Calculated properties

Formula, Symmetry, Functional, Mean atomic volume [Å³/atom]
Mg2WSe5, P-6m2, r²SCAN+rVV10, 21.4
FeIn2AlO6, Pmmn, r²SCAN+U, 11.3
Sr2SnWO6, P6_3/mcm, r2SCAN meta-GGA, 19.5
SbPO4, P4/nmm, r²SCAN+rVV10, 13.9